Q: What does SevenNet-l3i5+D3(BJ) (machine-learned potential) give for SiP (space group R-3m) (at 3 GPa)?
A: The lowest optical phonon frequency at Γ (imaginary shown as negative) is 88.08 cm-1.